DFT results

According to r2SCAN, cubic MnCo$_{2}$P (space group Fm$\bar{3}$m) has a magnetic moment of 1.5 μB/atom. According to r2SCAN, rhombohedral Ag$_{6}$GeO$_{4}$I$_{2}$ (space group R3) has a magnetic moment of 0.0 μB/atom. According to r2SCAN+rVV10, rhombohedral Fr$_{3}$Ra$_{2}$SbBr$_{4}$ (space group R$\bar{3}$m) has a density of 6.51 g/cm³ and an energy above competing phases of 56 meV/atom. At the r2SCAN level, hexagonal Pt$_{3}$B$_{2}$ (space group P6$_{3}$/mmc) (spin-unpolarized) shows a volume of 12 Å³/atom. According to DD-r2SCANH with spin-orbit coupling, CsHP2O6 (space group C2) has an excess of the least direct gap over the band gap by DD-r2SCANH of 0.00 eV. According to PBE, TiMn2Pt (space group F-43m) has a largest atomic moment of 3.32 μB, a magnetisation of 0.82 T, a size of the spin polarisation at Fermi level of 76 % and a lead of parallel spins over the best other order of 6 meV per magnetic atom. At the r2SCAN+rVV10 level, I6K2Th (space group P-31m, no. 162) shows a density of 4.13 g/cm³, an energy above competing phases of 38 meV/atom and a cohesive energy of 3.40 eV/atom. According to PBE, hexagonal RbGd$_{2}$SbS$_{2}$ (space group P6$_{3}$/mmc) has a largest atomic moment of 6.87 μB, a magnetisation of 0.00 T and a lead of parallel spins over the best other order of -9 meV per magnetic atom. According to HSE06, rhombohedral RbBiO$_{2}$ (space group R$\bar{3}$m) has a computed least direct gap of 2.70 eV. According to Slack's formula on r2SCAN's elastic constants, trigonal palladium difluoride (space group P$\bar{3}$1m) has a lattice thermal conductivity at 300 K by Slack's formula of 1.0 W/(m K). According to r2SCAN+rVV10, trigonal KAu$_{3}$S$_{2}$ (space group P$\bar{3}$m1) has a Debye mean of the sound speeds of 1.06 km/s, a highest sound speed in any direction of 2.09 km/s, a lowest sound speed in any direction of 0.76 km/s, an acoustic impedance of a polycrystal of 15.2 MRayl and a least lattice thermal conductivity at 300 K by Cahill's model of 0.25 W/(m K). According to r2SCAN, trigonal Nb$_{2}$CBi (space group P$\bar{3}$m1) has a shear modulus of 40 GPa and a Young's modulus of 100 GPa.